{"formula": "Hf4CN", "sg": "P-3m1", "xc": "r2SCAN, from the Fermi surface", "mean plasma frequency [eV]": 3.65}
{"formula": "Li7TaO6", "sg": "R3", "xc": "r2SCAN", "net moment [μB per atom]": 0.00}
{"formula": "W3Al8", "sg": "C2/m", "xc": "r2SCAN", "energy of formation [eV per atom]": -0.20}
{"formula": "CdSiN2", "sg": "Pna2_1", "xc": "HSE06, with r2SCAN's spin-orbit correction", "theoretical band gap in the photodiode [eV]": 2.81}
{"formula": "TeI3Cl", "sg": "Pmn2_1", "case": "(101) surface", "xc": "r2SCAN+rVV10", "surface energy [J/m²]": 0.14}
{"formula": "Tm5Sb2", "sg": "Cmcm", "xc": "r2SCAN+rVV10", "energy of formation [eV per atom]": -0.77}
{"formula": "ZnBeO2", "sg": "I-42d", "xc": "r2SCANh", "theoretical least direct gap [eV]": 4.34, "density [g/cm³]": 4.96, "energy above competing phases [meV/atom]": 46}
{"formula": "LaCCl", "sg": "C2/m", "xc": "r2SCAN", "net moment [μB per atom]": 0.00}
{"formula": "Na2H4Te2O7", "sg": "P-1", "case": "(010) surface", "xc": "r2SCAN+rVV10", "surface energy [J/m²]": 0.38}
{"formula": "ScNiB2", "sg": "Pnma", "xc": "r2SCAN", "shear modulus [GPa]": 148, "Young's modulus [GPa]": 355}
{"formula": "Cr5Se6S2", "sg": "P-3m1", "xc": "r2SCAN", "redness a* less yellowness b*": -2.9}
{"formula": "LiCa3Te4", "sg": "Pm-3m", "xc": "r2SCAN+rVV10", "shear modulus [GPa]": 13, "Young's modulus [GPa]": 35}